Within r²SCAN+rVV10, Ag2ZnSb (P2/m, no. 10) is found to have an E_compound − E_competing phases of 34 meV/atom and a N(EF) of 0.25 per eV per atom.

Within DFT-r2SCAN, La3MoO6 (P-1, no. 2) is found to have an E_compound − E_competing phases of 16 meV/atom and a cohesive energy (E_coh) of 6.72 eV atom⁻¹.